IrSi (Pm-3m) by LDA → calculated bandgap 0.00 eV
CdSr2Ba3O6 (#5) by MACE-MPA-0+D3(BJ) (machine-learned potential) → Hill-averaged shear modulus GH 34.98 GPa, VRH-averaged elastic modulus E 89.93 GPa, ν_VRH 0.285, speed of sound (longitudinal, polycrystalline) 4.448 km s⁻¹, transverse elastic wave velocity in the polycrystal 2.438 km s⁻¹, θD from elastic constants 304.9 K
USbS (#139) by HSE06 → magnetization M 0.87 μB/atom
GeSb4STe6 (#164) by OFR2 (remark: doubtful: the gap is so narrow that the bands may be inverted) → effective mass of electrons 0.12 mₑ
CoMn (#221), uniaxial strain ∥ [001]: +4.5% by MS1 → mean density of states in a window of roughly ±0.2 eV centred on EF 0.716 states/eV per atom, ⟨vF⟩ 3.775 10⁵ m/s, near-EF spin polarization 78.85 %, max. atomic spin moment ms 3.043 Bohr magnetons, strain-induced change in total energy 14.75 meV/atom, applied uniaxial stress (σ > 0 for tension) 8.349 GPa
Si2Te3 (#162), +0.75% [1-100]/[11-20] shear strain by rev-vdW-DF2 → mean density of states in a window of roughly ±0.2 eV centred on EF 0.356 states/eV per atom, strain-induced change in total energy 0.129 meV/atom, shear stress τ 0.185 GPa
CdI2-type NiO2 by r2SCAN+rVV10 (remark: doubtful) → length of lattice vector c 4.335 Å
Pb5S2SeTe2 (I4mm), +2.4% biaxial strain in the (110) plane, other dimensions held by PBEsol → calculated bandgap 0.56 eV
AuAl3O6 (#2), under 6 GPa by PBEsol → calculated bandgap 1.75 eV
FeBi2ScO6 (#148) by vdW-DF-C09 → magnetization M 0.49 μB/atom
high-temperature BaSiO3, biaxial ε∥ = +2.4%, (001) plane by PET-OMAD-S (machine-learned potential) → volume per atom 16.4 Å^3/atom
δ-Al3Ni2 (#164) by PBEsol → volume per atom 13.5 Å^3/atom
NbV5C2As2 (Amm2) by r2SCAN (remark: doubtful) → mean density of states in a window of roughly ±0.2 eV centred on EF 0.655 states/eV per atom
InFe2 (#164) by r2SCAN → bulk modulus 130 GPa
HfBaSb2O8 (#164) by PBEsol (remark: without LO-TO splitting) → ω_max(Γ) 926 cm-1
Cd8La2SrBa5 (#139), fixed Ba5SrLa2In8 cell by WC → mean density of states in a window of roughly ±0.4 eV centred on EF 0.838 states/eV per atom
WAs2 (#12), biaxial ε∥ = +1.6%, (001) plane by r2SCAN → mean density of states in a window of roughly ±0.2 eV centred on EF 0.412 states/eV per atom, strain-induced change in total energy 7.176 meV/atom, mean in-plane stress σ∥ (positive = tensile) 4.132 GPa
Ni4Rh5Zn (P4/mmm) by MACE-MPA-0 (machine-learned potential) → volume per atom 13.0 Å^3/atom
WHfO4 (#129), biaxial ε∥ = +2%, (001) plane by r2SCAN → mean density of states in a window of roughly ±0.4 eV centred on EF 0.639 states/eV per atom, strain-induced change in total energy 16.79 meV/atom, mean in-plane stress σ∥ (positive = tensile) 13.41 GPa
C11H13ClN2O (#2), +1.5% strain along [100], no Poisson relaxation by HSE06+D3 → average nearest-neighbor distance 1.155 Å, shortest bond length from O to its first coordination sphere 1.004 Å, distance from oxygen to the furthest atom in its first coordination sphere 1.004 Å
TlNb8 (#139) by LDA → mean density of states in a window of roughly ±0.2 eV centred on EF 1.075 states/eV per atom
SnRh2Ba (#194), -3% (10-10) biaxial strain, out-of-plane dimension fixed by PBEsol → strain-induced change in total energy 16.50 meV/atom, mean in-plane stress σ∥ (positive = tensile) -3.005 GPa
FeAgI4 (#5) by HSE06 → magnetization M 0.00 μB/atom
PdK2S2 (#36) by HSE06 → calculated bandgap 2.33 eV
C4H8N2O2Se (P-1) by r2SCAN+D3(BJ) (remark: doubtful) → mh* (harmonic average over directions) 3.689 mₑ
C6Br4F8N2O6 (#2) by HSE06+D3(BJ) → calculated bandgap 4.83 eV
IrCs2F6 (#225), biaxial ε∥ = +3%, (111) plane by TM → magnetization M 0.11 μB/atom
TaHf2TiSi4 (#47) by PBEsol → volume per atom 15.9 Å^3/atom
Sn2Ir5 (#123) by HISS (remark: doubtful: it relaxed to a cell whose proportions differ from the given one's by over 8%) → volume per atom 16.5 Å^3/atom
ZnHg2SSe2 (P3m1), at 1.5 GPa by r2SCAN → volume per atom 20.8 Å^3/atom
C9H5N (#2) by LC-ωPBE → calculated smallest valence-to-conduction band gap at the same k-point 9.150 eV
K4Au2PBi (Amm2), +2% uniaxial strain along [100] by PET-OMAD-S (machine-learned potential) → volume per atom 31.6 Å^3/atom